According to r2SCAN+rVV10, the reaction HF(g) → HF(surface, split or whole) on GaN(0001) with 7.6 × 10¹⁴ HF/cm² adsorbed on an initial termination of 75% Ga–OH and 25% Ga–H$_2$O (1.05 nm² cell) (remark: not checked against measurements; a rebuilt layer, which a real surface needn't reach; the polar slab has an unscreened field; the starting surface has a lower form) has a mean reaction energy (from zero up to this coverage) of -1.30 eV and a mean reaction energy (from 5.7 per nm² up to this coverage) of -1.21 eV.
According to RPBE//r2SCAN+rVV10, the reaction HCl(g) → HCl(surface, split or whole) on (11-20) face of 4H-SiC, initially bare, after adsorbing 11.2 HCl per square nanometre (1.07 nm² cell) (remark: r2SCAN+rVV10 missed its lab check on metals; a rebuilt layer, which a real surface needn't reach) has a mean reaction energy (from zero up to this coverage) of -1.83 eV and a mean reaction energy (from 7.5 per nm² up to this coverage) of -0.16 eV.
According to RPBE//r2SCAN+rVV10, the reaction H(surface) + 1/2 Br2(g) → Br(surface) + 1/2 H2(g) on diamond(100)-(2×1), with one H on each dimer atom, after replacing 7.9 H per nm² by Br (1.01 nm² cell) (remark: r2SCAN+rVV10 missed its lab check on metals) has a mean reaction energy (from zero up to this coverage) of 0.82 eV.
According to RPBE//r2SCAN+rVV10, the reaction 1/2 Cl2(g) → Cl(surface) on clean InP(110) surface after uptake of 5.4 Cl atoms/nm² (1.47 nm² cell) (remark: r2SCAN+rVV10 missed its lab check on metals; a rebuilt layer, which a real surface needn't reach) has a mean reaction energy (from 4.1 per nm² up to this coverage) of -1.50 eV.
At the r2SCAN+rVV10 level, the reaction HCl(g) → HCl(surface, split or whole) on 3.9 HCl nm⁻² on initially bare Si(111) with the (2×2) adatom–rest-atom reconstruction (1.53 nm² cell) (remark: this method missed its lab check on metals; a rebuilt layer, which a real surface needn't reach) shows a mean reaction energy (from zero up to this coverage) of -2.74 eV and a mean reaction energy (from 2.0 per nm² up to this coverage) of -2.56 eV.
At the HSE06//r2SCAN+rVV10 level, the reaction O(g) → O(surface) on clean GaAs(110) surface after uptake of 13.3 O atoms/nm² (1.35 nm² cell) (remark: r2SCAN+rVV10 missed its lab check on metals; a rebuilt layer, which a real surface needn't reach) shows a mean reaction energy (from zero up to this coverage) of -5.07 eV.
At the rev-vdW-DF2//r2SCAN+rVV10 level, the reaction O(g) → O(surface) on Ge(111) with a full Cl monolayer, one per outermost Ge, plus 21.7 adsorbed O per nm² (1.25 nm² cell) (remark: r2SCAN+rVV10 missed its lab check on metals; a rebuilt layer, which a real surface needn't reach) shows a mean reaction energy (from zero up to this coverage) of -5.45 eV.
According to r2SCAN+rVV10, the reaction Cl(g) → Cl(surface) on clean Au(111) surface after uptake of 6.9 Cl atoms/nm² (0.87 nm² cell) (remark: this method missed its lab check; a rebuilt layer, which a real surface needn't reach) has a mean reaction energy (from zero up to this coverage) of -2.51 eV.
At the rev-vdW-DF2//r2SCAN+rVV10 level, the reaction 1/2 N2(g) → N(surface) on clean Ir(100) surface after uptake of 6.8 N atoms/nm² (1.18 nm² cell) (remark: r2SCAN+rVV10 missed its lab check) shows a mean reaction energy (from zero up to this coverage) of -0.19 eV and a mean reaction energy (from 3.4 per nm² up to this coverage) of -0.11 eV.